Computed values

Zr2TiSnS2Se6 in P1 | rVV10 | mean Ti–neighbor distance (6 nearest neighbors): 2.588 Å